DFT results

Formula & Symmetry & Case & Functional & Remark & Result \\
\hline
Sc3Bi2S & C2/m & - & r²SCAN & - & DOS within ~0.4 eV of E$_F$ 0.431 states/eV per atom; highest zone-center phonon frequency of the computed cell 276.1 1/cm \\
orthorhombic Zn$_4$S$_3$Se & Pmm2 & - & GGA-PBEsol & without LO-TO splitting & top zone-centre optical mode 328 1/cm \\
tetragonal NbAlBa$_2$O$_6$ & P4/mmm & - & optB86b-vdW & doubtful: it includes the strain energy of another functional's geometry & enthalpy of formation -3.20 eV/atom \\
monoclinic SnGe$_2$Pb$_2$ & Cm & - & r²SCAN & - & enthalpy of formation 0.16 eV/atom \\
cubic Cu$_4$PtTa & F$\bar{4}$3m & - & BLYP & - & enthalpy of formation -0.15 eV/atom \\
rhombohedral Zn$_2$MgSr & R$\bar{3}$m & - & MACE-MPA-0 (machine-learned potential) & - & G$_{VRH}$ 16.44 GPa; VRH-averaged elastic modulus E 41.98 GPa; elastic modulus C$_{11}$ 62.21 GPa; elastic modulus C$_{12}$ 27.07 GPa; elastic modulus C$_{13}$ 16.60 GPa; elastic modulus C$_{33}$ 44.15 GPa \\
tetragonal RhNiBaGe$_2$ & I$\bar{4}$m2 & - & SevenNet-l3i5 (machine-learned potential) & doubtful: it relaxed to a cell whose proportions differ from the given one's by over 8% & bulk modulus 48 GPa \\
trigonal Ca$_3$STe$_2$ & P$\bar{3}$m1 & on the lattice of Sr3STe2 & evGW0@r²SCAN & - & theoretical band-gap energy 3.57 eV \\